Simulation summary

## SbO2F [Cc], carbon at the oxygen position, site 4a at 0.24 0.38 0.26
r2SCAN with HSE06 band edges results
remark: further charges may be stable
(+4/+2) thermodynamic transition level above the valence band edge: 2.12 eV
(+4/+2) thermodynamic transition level below the conduction band edge: 1.11 eV
(+2/0) thermodynamic transition level above the valence band edge: 2.40 eV
(+2/0) thermodynamic transition level below the conduction band edge: 0.84 eV
acceptor ionization energy (0/-1): 2.80 eV
(0/-1) thermodynamic transition level below the conduction band edge: 0.43 eV

## zinc-blende CdTe, migration of the Be_Cd–V_Cd pair, charge state -2
r2SCAN meta-GGA results
remark: The lowest form's or the saddle's largest moves, in the smaller cell and then in HSE06, add up to over 0.8 Å, so HSE06's value is less sure
3D migration energy barrier E_m: 1.43 eV
highest solute-jump saddle-point energy E_sp: 1.43 eV

## TaRhGe [Pnma], neutral tantalum vacancy, Ta-rich
r2SCAN meta-GGA results
energy of formation: 2.45 eV

## (110) La2Ni3 surface [Cmce], outermost layer Ni, subsurface LaNi and, on the other side, outermost layer LaNi, subsurface LaNi
r2SCAN meta-GGA results
avg. surface energy γ_s: 1.08 J m-2
average isotropic surface stress (positive = tensile): 2.0 N/m